Computed values

Crystal & System & Method & Remark & Result \\
\hline
amorphous In-Ga-Zn oxide (In:Ga:Zn = 1:2:1) & O atom (bonded to 2 Ga and 2 Zn; 3.81 Å from the defect) at interstitial H (charge -1; as a hydroxyl; nearest metals Zn at 2.3 Å, Zn at 2.4 Å, Ga at 2.6 Å, Zn at 2.8 Å and Ga at 3.1 Å) & r2SCAN meta-GGA & such values missed their lab check; a learned potential made the glass; metals trap two of the electrons, and in HSE06 such forms are almost never as stable as charge +1; the sign means little, as η is near 1 & ¹⁷O quadrupole coupling C_Q (eQV_zz/h) 2.16 MHz; asymmetry parameter η of the electric field gradient tensor 0.96 \\
amorphous InGaZnO₄ cooled from the melt at 3 K/ps & O atom (bonded to 2 In and 2 Ga; 3.35 Å from the defect) at an O vacancy holding one H (charge +1; as H on metal; the missing O was bonded to 1 In, 1 Ga and 1 Zn; nearest metals Ga at 1.9 Å, Zn at 1.9 Å, In at 2.2 Å, Ga at 3.5 Å and Ga at 3.5 Å) & r2SCAN meta-GGA & such values missed their lab check; a learned potential made the glass & ¹⁷O quadrupole coupling C_Q (eQV_zz/h) 2.40 MHz; asymmetry parameter η of the electric field gradient tensor 0.20 \\
non-crystalline In-Zn oxide of metal composition In:Zn = 2:1 & O atom (bonded to 2 In and 1 Zn; 3.07 Å from the defect) at interstitial H (charge -1; as a hydroxyl; nearest metals Zn at 2.4 Å, Zn at 2.5 Å, In at 2.7 Å, In at 2.8 Å and In at 3.0 Å) & r2SCAN meta-GGA & such values missed their lab check; a learned potential made the glass; metals trap two of the electrons, and in HSE06 such forms are almost never as stable as charge +1; includes a lasting rearrangement of the glass; the sign means little, as η is near 1 & ¹⁷O quadrupole coupling C_Q (eQV_zz/h) 2.95 MHz; asymmetry parameter η of the electric field gradient tensor 0.91 \\
amorphous In-Ga-Zn-O (In:Ga:Zn = 4:1:1) & O atom (bonded to 2 Ga and 2 Zn at 1.83 to 2.41 Å), non-defective cell, melt-quench realization 5 & LAK on r2SCAN geometries & such values missed their lab check; a learned potential made the glass & ¹⁷O quadrupole coupling C_Q (eQV_zz/h) -3.73 MHz \\
amorphous In-Ga-Zn oxide (In:Ga:Zn = 1:1:4) & O atom (bonded to 1 Ga and 2 Zn; 3.33 Å from the defect) at an O vacancy (charge 0; the missing O was bonded to 4 Zn; nearest metals Zn at 1.6 Å, Zn at 1.9 Å, Zn at 1.9 Å, Zn at 3.0 Å and In at 3.6 Å) & LAK on r2SCAN geometries & such values missed their lab check; a learned potential made the glass & ¹⁷O quadrupole coupling C_Q (eQV_zz/h) 4.14 MHz \\
amorphous In-Ga-Zn oxide (In:Ga:Zn = 1:3:6) & O atom (bonded to 2 Ga and 2 Zn; 2.90 Å from the defect) at interstitial H (charge -1; as H on metal; nearest metals Zn at 1.6 Å, In at 2.2 Å, Zn at 2.6 Å, Ga at 2.7 Å and Ga at 3.1 Å) & HSE06 on r2SCAN geometries & such values missed their lab check; a learned potential made the glass; usually not the lowest form at this charge; includes a lasting rearrangement of the glass & ¹⁷O quadrupole coupling C_Q (eQV_zz/h) 4.56 MHz \\
amorphous In-Ga-Zn-O (In:Ga:Zn = 2:3:1) & O atom (bonded to 3 In and 1 Zn at 2.04 to 2.31 Å), non-defective cell, melt-quench realization 4 & LAK on r2SCAN geometries & such values missed their lab check; a learned potential made the glass & ¹⁷O quadrupole coupling C_Q (eQV_zz/h) -3.62 MHz \\
non-crystalline Ga-Zn oxide of metal composition Ga:Zn = 5:1 & O atom (bonded to 3 Ga; 3.33 Å from the defect) at interstitial H (charge -1; as a hydroxyl; nearest metals Ga at 2.5 Å, Zn at 2.6 Å, Ga at 2.7 Å, Zn at 2.8 Å and Ga at 3.0 Å) & HSE06 on r2SCAN geometries & such values missed their lab check; a learned potential made the glass; metals trap two of the electrons & ¹⁷O quadrupole coupling C_Q (eQV_zz/h) 4.71 MHz \\
non-crystalline Ga-Zn oxide of metal composition Ga:Zn = 1:1 & O atom (bonded to 1 Ga and 2 Zn; 3.12 Å from the defect) at an O vacancy (charge 0; the missing O was bonded to 2 Ga and 1 Zn; nearest metals Ga at 1.4 Å, Zn at 1.9 Å, Ga at 2.0 Å, Ga at 3.3 Å and Ga at 3.4 Å) & LAK on r2SCAN geometries & such values missed their lab check; a learned potential made the glass & ¹⁷O quadrupole coupling C_Q (eQV_zz/h) -2.98 MHz \\
amorphous In-Ga-Zn oxide (In:Ga:Zn = 3:2:1) & O atom (neighbours In at 2.09 Å (which has 6 O), In at 2.20 Å (6 O), In at 2.23 Å (6 O), In at 2.53 Å (5 O); 2.5 Å from the defect) at an O vacancy holding two H (charge 0; as two H on metals; the missing O was bonded to 2 In and 1 Ga; nearest metals Ga at 2.0 Å, In at 2.0 Å, In at 2.2 Å, Ga at 3.2 Å and Ga at 3.4 Å) & LAK on r2SCAN geometries & such values missed their lab check; a learned potential made the glass & ¹⁷O quadrupole coupling C_Q (eQV_zz/h) 3.35 MHz; asymmetry parameter η of the electric field gradient tensor 0.22 \\
amorphous In-Ga-Zn-O (In:Ga:Zn = 1:3:2) & O atom (bonded to 2 Ga and 1 Zn; 2.81 Å from the defect) at an O vacancy holding two H (charge +2; as one H on metal and a hydroxyl; the missing O was bonded to 1 Ga and 3 Zn; nearest metals Zn at 1.8 Å, Zn at 1.9 Å, Ga at 2.2 Å, Zn at 2.9 Å and Ga at 3.3 Å) & LAK on r2SCAN geometries & such values missed their lab check; a learned potential made the glass & ¹⁷O quadrupole coupling C_Q (eQV_zz/h) 5.30 MHz \\
amorphous In-Ga oxide (In:Ga = 2:1) & O atom (bonded to 4 In; 3.67 Å from the defect) at interstitial H (charge -1; as a hydroxyl; nearest metals Ga at 2.5 Å, In at 2.5 Å, In at 2.9 Å, In at 2.9 Å and Ga at 2.9 Å) & r2SCAN meta-GGA & such values missed their lab check; a learned potential made the glass; metals trap two of the electrons, and in HSE06 such forms are almost never as stable as charge +1; includes a lasting rearrangement of the glass & ¹⁷O quadrupole coupling C_Q (eQV_zz/h) 2.35 MHz; asymmetry parameter η of the electric field gradient tensor 0.80 \\
non-crystalline In-Zn oxide of metal composition In:Zn = 1:5 & O atom (bonded to 4 Zn at 1.97 to 1.99 Å), non-defective cell, melt-quench realization 3 & LAK on r2SCAN geometries & such values missed their lab check; a learned potential made the glass & ¹⁷O quadrupole coupling C_Q (eQV_zz/h) 1.06 MHz \\
non-crystalline In-Ga oxide of metal composition In:Ga = 1:5 & O atom (bonded to 3 Ga at 1.87 to 1.92 Å), non-defective cell, melt-quench realization 7 & r2SCAN with semicore states & such values missed their lab check; a learned potential made the glass & ¹⁷O quadrupole coupling C_Q (eQV_zz/h) 5.64 MHz \\
non-crystalline In-Zn oxide of metal composition In:Zn = 1:2 & O atom (bonded to 1 In and 3 Zn; 3.36 Å from the defect) at an O vacancy with one H 2.9 Å away (charge -1; as H on metal; the missing O was bonded to 4 Zn; the metals nearest to the vacant site are Zn at 1.5 Å, Zn at 1.6 Å, Zn at 1.8 Å, Zn at 2.3 Å and Zn at 3.2 Å) & LAK on r2SCAN geometries & such values missed their lab check; a learned potential made the glass; it may ionize in a larger cell; metals trap two of the electrons, and in HSE06 such forms are almost never as stable as charge +1 & ¹⁷O quadrupole coupling C_Q (eQV_zz/h) -1.25 MHz \\
non-crystalline In-Zn oxide of metal composition In:Zn = 5:1 & O atom (bonded to 3 In at 2.11 to 2.14 Å), non-defective cell, melt-quench realization 6 & LAK on r2SCAN geometries & such values missed their lab check; a learned potential made the glass & ¹⁷O quadrupole coupling C_Q (eQV_zz/h) 4.32 MHz \\
amorphous Ga₂O₃ & O atom (bonded to 3 Ga; 3.07 Å from the defect) at an O vacancy (charge 0; the missing O was bonded to 3 Ga; nearest metals Ga at 1.5 Å, Ga at 1.6 Å, Ga at 2.1 Å, Ga at 3.2 Å and Ga at 3.4 Å) & r2SCAN meta-GGA & such values missed their lab check; a learned potential made the glass & ¹⁷O quadrupole coupling C_Q (eQV_zz/h) 5.23 MHz; asymmetry parameter η of the electric field gradient tensor 0.10 \\
amorphous Ga-Zn oxide (Ga:Zn = 2:1) & O atom (bonded to 2 Ga and 1 Zn; 3.07 Å from the defect) at interstitial H (charge +1; as a hydroxyl; nearest metals Ga at 2.5 Å, Ga at 2.6 Å, Ga at 2.7 Å, Zn at 2.9 Å and Ga at 2.9 Å) & r2SCAN meta-GGA & such values missed their lab check; a learned potential made the glass; includes a lasting rearrangement of the glass & ¹⁷O quadrupole coupling C_Q (eQV_zz/h) 5.03 MHz; asymmetry parameter η of the electric field gradient tensor 0.35 \\
amorphous In-Ga-Zn-O (In:Ga:Zn = 2:1:2) & O atom (bonded to 2 In, 1 Ga and 1 Zn; 3.61 Å from the defect) at interstitial H (charge +1; as a hydroxyl; nearest metals In at 2.6 Å, Zn at 2.7 Å, In at 2.7 Å, Ga at 2.7 Å and In at 3.0 Å) & LAK on r2SCAN geometries & such values missed their lab check; a learned potential made the glass & ¹⁷O quadrupole coupling C_Q (eQV_zz/h) -3.14 MHz \\
amorphous In-Ga-Zn-O (In:Ga:Zn = 3:1:1) & O atom (bonded to 2 In and 2 Zn; 2.56 Å from the defect) at interstitial H (charge +1; as a hydroxyl; nearest metals Zn at 2.3 Å, Zn at 2.5 Å, In at 2.6 Å, In at 2.8 Å and In at 2.8 Å) & HSE06 on r2SCAN geometries & such values missed their lab check; a learned potential made the glass; includes a lasting rearrangement of the glass & ¹⁷O quadrupole coupling C_Q (eQV_zz/h) -2.93 MHz \\
amorphous In-Ga-Zn oxide (In:Ga:Zn = 5:1:3) & O atom (bonded to 3 In and 1 Zn at 2.01 to 2.18 Å), defect-free, quenched sample 5 & r2SCAN with semicore states & such values missed their lab check; a learned potential made the glass & ¹⁷O quadrupole coupling C_Q (eQV_zz/h) -1.77 MHz \\
amorphous In-Ga oxide (In:Ga = 3:1) & O atom (bonded to 2 In and 2 Ga; 3.70 Å from the defect) at an O vacancy holding one H (charge -1; as H on metal; the missing O was bonded to 4 In; nearest metals In at 1.7 Å, In at 2.3 Å, In at 2.4 Å, In at 2.7 Å and In at 3.2 Å) & HSE06 on r2SCAN geometries & such values missed their lab check; a learned potential made the glass; it may ionize in a larger cell; metals trap two of the electrons, and in HSE06 such forms are almost never as stable as charge +1 & ¹⁷O quadrupole coupling C_Q (eQV_zz/h) -2.60 MHz \\
non-crystalline Ga-Zn oxide of metal composition Ga:Zn = 1:5 & O atom (bonded to 5 Zn at 1.95 to 2.27 Å), non-defective cell, melt-quench realization 7 & LAK on r2SCAN geometries & such values missed their lab check; a learned potential made the glass; the sign means little, as η is near 1 & ¹⁷O quadrupole coupling C_Q (eQV_zz/h) -3.09 MHz \\
amorphous In-Ga-Zn-O (In:Ga:Zn = 3:1:2) & O atom (neighbours Ga at 1.83 Å (which has 4 O), In at 2.11 Å (5 O), Zn at 2.18 Å (4 O), In at 2.33 Å (6 O); 1.65 Å from the defect) at an O vacancy (charge +2; the missing O was bonded to 1 In, 2 Ga and 1 Zn; nearest metals Zn at 2.2 Å, Ga at 2.3 Å, Ga at 2.4 Å, In at 2.5 Å and Zn at 3.4 Å) & HSE06 on r2SCAN geometries & such values missed their lab check; a learned potential made the glass & ¹⁷O quadrupole coupling C_Q (eQV_zz/h) 3.78 MHz; asymmetry parameter η of the electric field gradient tensor 0.54 \\
amorphous In-Ga-Zn-O (In:Ga:Zn = 2:1:3) & O atom (bonded to 1 In and 3 Zn; 2.88 Å from the defect) at interstitial H (charge -1; as a hydroxyl; nearest metals Zn at 2.5 Å, Zn at 2.6 Å, Zn at 2.6 Å, Ga at 2.7 Å and In at 2.7 Å) & HSE06 on r2SCAN geometries & such values missed their lab check; a learned potential made the glass; it may ionize in a larger cell; metals trap two of the electrons, and in HSE06 such forms are almost never as stable as charge +1 & ¹⁷O quadrupole coupling C_Q (eQV_zz/h) -1.98 MHz \\
non-crystalline Ga-Zn oxide of metal composition Ga:Zn = 1:2 & O atom (bonded to 4 Zn; 2.55 Å from the defect) at an O vacancy holding two H (charge 0; as two H on metals; the missing O was bonded to 4 Zn; nearest metals Zn at 1.6 Å, Zn at 1.8 Å, Zn at 2.3 Å, Zn at 2.6 Å and Zn at 3.4 Å) & HSE06 on r2SCAN geometries & such values missed their lab check; a learned potential made the glass & ¹⁷O quadrupole coupling C_Q (eQV_zz/h) -3.27 MHz \\
amorphous In-Ga-Zn oxide (In:Ga:Zn = 4:2:3) & O atom (bonded to 3 In and 1 Zn; 2.56 Å from the defect) at an O vacancy (charge 0; the missing O was bonded to 1 In, 1 Ga and 2 Zn; nearest metals Ga at 1.5 Å, Zn at 1.7 Å, Zn at 2.1 Å, In at 2.4 Å and Zn at 3.4 Å) & r2SCAN meta-GGA & such values missed their lab check; a learned potential made the glass & ¹⁷O quadrupole coupling C_Q (eQV_zz/h) 2.96 MHz; asymmetry parameter η of the electric field gradient tensor 0.65 \\
amorphous In-Ga-Zn-O (In:Ga:Zn = 1:1:2) & O atom (bonded to 2 Ga and 1 Zn; 3.70 Å from the defect) at an O vacancy with one H 3.1 Å away (charge -1; as H on metal; the missing O was bonded to 1 In, 1 Ga and 2 Zn; the metals nearest to the vacant site are In at 1.7 Å, In at 2.1 Å, Zn at 2.2 Å, Ga at 2.7 Å and Zn at 3.2 Å) & r2SCAN meta-GGA & such values missed their lab check; a learned potential made the glass; metals trap two of the electrons, and in HSE06 such forms are almost never as stable as charge +1; includes a lasting rearrangement of the glass & ¹⁷O quadrupole coupling C_Q (eQV_zz/h) 4.22 MHz; asymmetry parameter η of the electric field gradient tensor 0.51 \\
amorphous In-Ga-Zn-O (In:Ga:Zn = 1:4:1) & O atom (bonded to 2 In and 2 Ga at 1.90 to 2.46 Å), non-defective cell, melt-quench realization 5 & LAK on r2SCAN geometries & such values missed their lab check; a learned potential made the glass & ¹⁷O quadrupole coupling C_Q (eQV_zz/h) 2.01 MHz \\
non-crystalline In-Zn oxide of metal composition In:Zn = 1:1 & O atom (bonded to 4 In; 3.83 Å from the defect) at an O vacancy holding one H (charge +1; as H on metal; the missing O was bonded to 2 In and 2 Zn; nearest metals Zn at 1.9 Å, In at 2.1 Å, In at 2.2 Å, Zn at 2.3 Å and Zn at 3.0 Å) & LAK on r2SCAN geometries & such values missed their lab check; a learned potential made the glass & ¹⁷O quadrupole coupling C_Q (eQV_zz/h) 1.94 MHz \\
amorphous In2O3 & O atom (bonded to 4 In; 2.62 Å from the defect) at an O vacancy (charge +2; the missing O was bonded to 4 In; nearest metals In at 2.5 Å, In at 2.5 Å, In at 2.5 Å, In at 2.7 Å and In at 3.5 Å) & r2SCAN meta-GGA & such values missed their lab check; a learned potential made the glass; the sign means little, as η is near 1 & ¹⁷O quadrupole coupling C_Q (eQV_zz/h) -1.47 MHz; asymmetry parameter η of the electric field gradient tensor 0.94 \\
amorphous In-Ga-Zn-O (In:Ga:Zn = 10:1:1) & O atom (bonded to 3 In; 3.63 Å from the defect) at interstitial H (charge -1; as a hydroxyl; nearest metals In at 2.4 Å, In at 2.5 Å, In at 2.7 Å, In at 2.9 Å and Ga at 3.2 Å) & r2SCAN meta-GGA & such values missed their lab check; a learned potential made the glass; it may ionize in a larger cell; metals trap two of the electrons, and in HSE06 such forms are almost never as stable as charge +1; includes a lasting rearrangement of the glass & ¹⁷O quadrupole coupling C_Q (eQV_zz/h) 3.30 MHz; asymmetry parameter η of the electric field gradient tensor 0.20 \\